At the SevenNet-l3i5 (machine-learned potential) level, a neutral Cu-on-Pt antisite in Pt2CuIn (I4/mmm) (32-atom cell, from the pure elements) shows a ΔE_f of 0.81 eV.